{"formula": "tetragonal CaZrIr2", "sg": "P4/mmm, tetragonal", "case": "(001)-plane biaxial strain: -3%", "xc": "PBEsol", "remark": "doubtful", "mean Fermi velocity [10⁵ m/s]": 7.049}
{"formula": "Cd2AgZn", "sg": "Pm", "xc": "LDA", "remark": "doubtful", "mean Fermi velocity [10⁵ m/s]": 11.20}
{"formula": "tetragonal MgY2Rh", "sg": "P4/mmm, tetragonal", "xc": "HSE06", "remark": "doubtful", "mean Fermi velocity [10⁵ m/s]": 3.383}
{"formula": "hcp gold", "xc": "WC", "remark": "doubtful", "mean Fermi velocity [10⁵ m/s]": 12.86}
{"formula": "hcp Ca", "sg": "P63/mmc", "xc": "HSE06", "mean Fermi velocity [10⁵ m/s]": 5.711}
{"formula": "cubic AuSn2", "sg": "Fm-3m, cubic", "xc": "OFR2", "remark": "doubtful", "mean Fermi velocity [10⁵ m/s]": 9.609}
{"formula": "tetragonal Ba2AgCu", "sg": "P4/mmm, tetragonal", "xc": "LDA", "remark": "doubtful", "mean Fermi velocity [10⁵ m/s]": 4.045}
{"formula": "rhombohedral Ba2IrCu", "sg": "R3m, rhombohedral", "case": "under 2 GPa pressure", "xc": "optB88-vdW", "remark": "doubtful", "mean Fermi velocity [10⁵ m/s]": 2.709}
{"formula": "hexagonal TaIrGe", "sg": "P-6m2, hexagonal", "xc": "HISS+SOC", "remark": "doubtful", "mean Fermi velocity [10⁵ m/s]": 5.787}
{"formula": "omega-phase titanium", "case": "-1.2% [1-100] uniaxial strain", "xc": "rSCAN", "mean Fermi velocity [10⁵ m/s]": 2.291}
{"formula": "YCuP2", "sg": "I-4m2", "xc": "TM", "remark": "doubtful", "mean Fermi velocity [10⁵ m/s]": 4.670}
{"formula": "RhAuSn2", "sg": "P-3m1", "xc": "LDA", "remark": "doubtful", "mean Fermi velocity [10⁵ m/s]": 8.504}
{"formula": "tetragonal AgSbSn", "sg": "I4mm, tetragonal", "xc": "r²SCAN", "remark": "doubtful", "mean Fermi velocity [10⁵ m/s]": 8.242}
{"formula": "tetragonal VAu", "sg": "P4/nmm, tetragonal", "xc": "LAK", "remark": "doubtful", "mean Fermi velocity [10⁵ m/s]": 3.704}
{"formula": "tetragonal MgPd2Ga", "sg": "P4/mmm, tetragonal", "xc": "LDA", "remark": "doubtful", "mean Fermi velocity [10⁵ m/s]": 7.562}
{"formula": "tetragonal Y2PdAg", "sg": "P4/mmm, tetragonal", "case": "(110) plane strained biaxially by +2%, remaining dimensions unchanged", "xc": "PBEsol", "remark": "doubtful", "mean Fermi velocity [10⁵ m/s]": 4.652, "energy relative to the unstrained cell [meV/atom]": 9.623}